| Crystal | Space group | Theory | Result |
|---|---|---|---|
| chalcopyrite CuAlSe2 | I-42d | DFT (r2SCAN) | mean Bader charge (Cu) 0.42 e; mean Bader charge (Al) 2.21 e; mean Bader charge (Se) -1.31 e |
| Ga4BiAs3 | P-43m | r2SCAN+rVV10 | shear modulus 39.3 GPa; Young's modulus 98.0 GPa; Poisson ratio 0.25; density 6.02 g/cm³; hydrostatic bulk modulus 64.3 GPa; universal anisotropy index 0.42 |
| La₂Rh₃Ru | #194 | DFT (r2SCAN) | states at the Fermi level 0.48 per eV per atom |
| Ba₄Nb₃O₁₂Sr | #229 | DFT (r2SCAN) | net magnetic moment 0.05 μB per atom |
| Ga₂IrSc | #11 | DFT (r2SCAN) | unscreened plasma energy of free electrons 4.85 eV; least unscreened plasma energy over polarisations 4.45 eV; lowest plasmon 16.23 eV; plasmonic quality −ε1/ε2 at 633 nm 0.27; sunlight absorbed by an opaque piece 42 %; daylight through a 10 nm film 32 % |
| K₂MgSe₆Zr₂ | #12 | r2SCAN+rVV10 | mean Bader charge (K) 0.81 e; mean Bader charge (Mg) 1.69 e; mean Bader charge (Zr) 2.09 e; mean Bader charge (Se) -1.25 e |
| cubic B₇ClO₁₃Zn₃ boracite | - | DFT (r2SCAN) | distance to the next valence band 0.00 eV |
| V | Pmma | DFT (r2SCAN) | colour CIELAB (L*) 81; colour CIELAB (a*) -1; colour CIELAB (b*) 0.00; colour CIELAB (C*) 1 |
| Cu2CoCl4 | I-42m | r2SCAN+U | quadrupole coupling size (Co) 1.83 MHz; highest NQR line (Co) 0.391 MHz; field gradient Vzz (Cl) -8.42 ×10²¹ V/m²; field gradient's asymmetry (Cl) 0.34; quadrupole coupling size (Cl) 16.6 MHz; highest NQR line (Cl) 8.48 MHz |
| Sr2Au3In4Sn | P-4m2 | DFT (r2SCAN) | formation energy -0.57 eV per atom |
| Nb₁₃Ru₃ | #38 | DFT (r2SCAN) | colour CIELAB (L*) 84; colour CIELAB (a*) 0.00; colour CIELAB (b*) 4; colour CIELAB (C*) 4 |
| AcC2 | I4/mmm | DFT (r2SCAN) | electrons per atom (filled shells, Ac 6d) 1.7; band centre from the Fermi level (filled shells, Ac 6d) -3.84 eV; electrons per atom (filled shells, Ac 5f) 0.3; band centre from the Fermi level (filled shells, Ac 5f) -3.84 eV; electrons per atom (filled shells, C 2p) 3.0; band centre from the Fermi level (filled shells, C 2p) -4.64 eV |
| Ca₂Ir₃O₈ | #166 | DFT (r2SCAN) | states at the Fermi level 0.23 per eV per atom |
| As₂C₂Nb₃V | #156 | DFT (r2SCAN) | elastic constant (C11) 347 GPa; elastic constant (C12) 119 GPa; elastic constant (C13) 159 GPa; elastic constant (C33) 365 GPa; elastic constant (C44) 172 GPa; elastic constant (C14) 6.3 GPa |
| VCoRhGe | I-4m2 | DFT (r2SCAN) | absorption of a small sphere in water (400 to 700 nm) 8.4 μm²/μm³; absorption of a small sphere in water (700 to 1350 nm) 3.7 μm²/μm³ |
| Ag₆ClF₅ | #12 | DFT (r2SCAN) | mean Bader basin volume (Ag) 17.5 Å³; mean Bader basin volume (Cl) 20.9 Å³; mean Bader basin volume (F) 11.9 Å³ |